Ni4TiGeO8 (F-43m, #216) by r2SCAN+U and HSE06 => strongest infrared line 633 cm-1, strongest infrared line's intensity 5629 km/mol, total infrared intensity 9795 km/mol, highest polar longitudinal frequency 784 cm-1
LuCuW2O8 (P2/c, #13) by r2SCAN => strongest infrared line 752 cm-1, strongest infrared line's intensity 2760 km/mol, total infrared intensity 11248 km/mol, highest polar longitudinal frequency 884 cm-1
Pb6LaO7Cl (C2/m, #12) by r2SCAN+rVV10 and r2SCAN => strongest infrared line 239 cm-1, strongest infrared line's intensity 2106 km/mol, total infrared intensity 11740 km/mol, highest polar longitudinal frequency 564 cm-1
1T-HfS2 (P-3m1, #164) by r2SCAN+rVV10 and r2SCAN => strongest infrared line 158 cm-1, strongest infrared line's intensity 1744 km/mol, total infrared intensity 1822 km/mol, highest polar longitudinal frequency 329 cm-1
Sr2InMoO6 (P21/c) by r2SCAN+U and HSE06 => strongest infrared line 583 cm-1, strongest infrared line's intensity 1591 km/mol, total infrared intensity 11102 km/mol, highest polar longitudinal frequency 754 cm-1
Bi2Sn2Te5 (P-3m1, #164) by r2SCAN+rVV10 and r2SCAN => strongest infrared line 46 cm-1, strongest infrared line's intensity 4719 km/mol, total infrared intensity 6979 km/mol, highest polar longitudinal frequency 141 cm-1
B2 SrTe by r2SCAN+rVV10 and r2SCAN => strongest infrared line 81 cm-1, strongest infrared line's intensity 435 km/mol, total infrared intensity 435 km/mol, highest polar longitudinal frequency 150 cm-1
BaMo2F8 (Immm) by r2SCAN+U and HSE06 => strongest infrared line 513 cm-1, strongest infrared line's intensity 960 km/mol, total infrared intensity 3069 km/mol, highest polar longitudinal frequency 622 cm-1
BaAlH5 (Pna2_1, #33) by r2SCAN => strongest infrared line 693 cm-1, strongest infrared line's intensity 3884 km/mol, total infrared intensity 14947 km/mol, highest polar longitudinal frequency 1750 cm-1
LaNb7O19 (P321, #150) by r2SCAN => strongest infrared line 151 cm-1, strongest infrared line's intensity 4646 km/mol, total infrared intensity 58650 km/mol, highest polar longitudinal frequency 976 cm-1
Cs2Sn(IO3)6 (R-3) by r2SCAN => strongest infrared line 707 cm-1, strongest infrared line's intensity 6539 km/mol, total infrared intensity 16227 km/mol, highest polar longitudinal frequency 838 cm-1
MgMnSiO4 (Pnma) by r2SCAN+U and HSE06 => strongest infrared line 865 cm-1, strongest infrared line's intensity 741 km/mol, total infrared intensity 4311 km/mol, highest polar longitudinal frequency 1055 cm-1